First-principles data

Formula	Symmetry	System	Method	Remark	Result	expt.
YCI	-	N(C) defect in a sheet, 25% N doping	WC	-	density of states within about 0.4 eV of the Fermi energy 0.179 states/eV per atom	-
LaZn3PbSi	P6_3/mmc	-	PBEsol	doubtful	density of states within about 0.4 eV of the Fermi energy 0.449 states/eV per atom	-
Ge2SiC	P-4m2	V(Ge)^{0} defect, 32-atom simulation cell	TPSS	-	density of states within about 0.4 eV of the Fermi energy 0.197 states/eV per atom	-
CuO	P42/mmc	F substituting for O, 1 in 16	r2SCAN	-	density of states within about 0.4 eV of the Fermi energy 0.592 states/eV per atom	-
hexagonal vanadium diboride	-	C(B) defect, 1 of 16 replaced	r2SCAN	-	density of states within about 0.4 eV of the Fermi energy 0.409 states/eV per atom	-
Ag3As	P63cm	-	r2SCAN	-	density of states within about 0.4 eV of the Fermi energy 0.197 states/eV per atom	-
Pd	Fm-3m	Cu substituting for Pd, 12.5% Cu	r2SCAN	-	density of states within about 0.4 eV of the Fermi energy 1.233 states/eV per atom	-
La2BiO2	I4/mmm	Sb(Bi) defect, 1 of 5 replaced	r2SCAN	-	density of states within about 0.4 eV of the Fermi energy 0.159 states/eV per atom	-
NbWS4	Pmma	S(W)^{0} defect, 24-atom simulation cell	rev-vdW-DF2	doubtful: the average over energy may be far from the value at the Fermi level itself, and can even change the other way	density of states within about 0.4 eV of the Fermi energy 0.373 states/eV per atom	-
IrCoCuAl3	P4mm	-	r2SCAN+rVV10	-	density of states within about 0.4 eV of the Fermi energy 0.227 states/eV per atom; electron spin polarization in an energy window around EF 2.89 %; highest spin moment of any atom 0.740 Bohr magnetons	-
AlB2-type yttrium diboride	-	-	r2SCAN	-	density of states within about 0.4 eV of the Fermi energy 0.284 states/eV per atom	-
Ca2CrReO6	Fm-3m	-	PBE	doubtful	density of states within about 0.4 eV of the Fermi energy 0.226 states/eV per atom; electron spin polarization in an energy window around EF -79.36 %; highest spin moment of any atom 1.951 Bohr magnetons	-
ZrWAl6	C2/m	Sn(Al) defect (next to 8 Al, 2 W and 2 Zr), doped with 2.78% tin and biaxially strained by +1% in the (001) plane (tetragonal {101})	PBEsol	-	density of states within about 0.4 eV of the Fermi energy 0.315 states/eV per atom	-
HfTiMo2O8	P2	-	PBEsol	-	density of states within about 0.4 eV of the Fermi energy 0.445 states/eV per atom; electron spin polarization in an energy window around EF 61.27 %; highest spin moment of any atom 1.463 Bohr magnetons	-
Ta2WTiSi4	Pmm2	Mo substituting for Ta (next to 6 Si, 2 Ta and 4 W), 1 in 8	r2SCAN	-	density of states within about 0.4 eV of the Fermi energy 0.435 states/eV per atom	-
HfTa2C3	C2/m	Zr substituting for Ta, 1 in 10	PBE	-	density of states within about 0.4 eV of the Fermi energy 0.273 states/eV per atom	-
Sn2WMoS8	Pmm2	Al substituting for Sn (site 1 of 2), 1 in 4	r2SCAN+SOC	-	density of states within about 0.4 eV of the Fermi energy 0.338 states/eV per atom	-
iridium oxide (IrO2)	Cmmm	V(O)^{0} defect (site 1 of 2), biaxially strained by +1% in the (110) plane, cell of 24 atoms	PBEsol	-	density of states within about 0.4 eV of the Fermi energy 0.498 states/eV per atom	-
3R-niobium disulfide	-	Sb(Nb) defect, 14.3% Sb doping	rev-vdW-DF2	-	density of states within about 0.4 eV of the Fermi energy 0.448 states/eV per atom	-
Li2Fe2PAs	P4mm	-	PBEsol	-	density of states within about 0.4 eV of the Fermi energy 0.551 states/eV per atom	-
copper gallium sulfide (CuGaS2)	R-3m	Hg(Ga) defect, 1 of 7 replaced	vdW-DF	-	density of states within about 0.4 eV of the Fermi energy 0.372 states/eV per atom	-
molybdenum phosphide (MoP)	P3m1	V(P)^{0} defect, 36-atom simulation cell	LDA	-	density of states within about 0.4 eV of the Fermi energy 0.521 states/eV per atom	-
Ti3Ta3Al2C4	P3m1	vanadium dopant on a Ti site (site 1 of 3), 11.1% V doping	PBEsol	-	density of states within about 0.4 eV of the Fermi energy 0.372 states/eV per atom	-
Si3C	P-4m2	V(Si)^{0} defect (next to 2 C), 32-atom simulation cell	PBE	-	density of states within about 0.4 eV of the Fermi energy 0.210 states/eV per atom	-
cubic niobium-tin	-	-	PBE	doubtful	density of states within about 0.4 eV of the Fermi energy 1.091 states/eV per atom	-
SnSi7C6Ge2	Pm	V(C)^{0} defect (site 5 of 6), 32-atom simulation cell	r2SCAN	-	density of states within about 0.4 eV of the Fermi energy 0.098 states/eV per atom	-
Si2GeC	P-4m2	-	r2SCAN	-	density of states within about 0.4 eV of the Fermi energy 0.118 states/eV per atom	-
zircon-type dysprosium vanadate	-	-	LDA (VWN)	-	density of states within about 0.4 eV of the Fermi energy 1.385 states/eV per atom; electron spin polarization in an energy window around EF -100 %; highest spin moment of any atom 4.887 Bohr magnetons	ordered moment 9 μB (for Dy, 1.85 K)
Co7Al9	Pm-3m	V(Co)^{0} defect (site 2 of 3), 32-atom simulation cell	PBEsol	-	density of states within about 0.4 eV of the Fermi energy 0.542 states/eV per atom; electron spin polarization in an energy window around EF 4.70 %; cell spin magnetic moment 1.48 Bohr magnetons; highest spin moment of any atom 0.251 Bohr magnetons	-
Hf2NbTi3C6	C2/m	neutral Ti vacancy (site 2 of 2), 24-atom cell	PBE	-	density of states within about 0.4 eV of the Fermi energy 0.323 states/eV per atom	-
NbSi3C4	P3m1	Ga substituting for Nb, 1 in 4	r2SCAN	-	density of states within about 0.4 eV of the Fermi energy 0.132 states/eV per atom	-
ZrTiSi4	P2_1/m	Ta(Zr) defect, 1 of 4 replaced	PBE	-	density of states within about 0.4 eV of the Fermi energy 0.318 states/eV per atom	-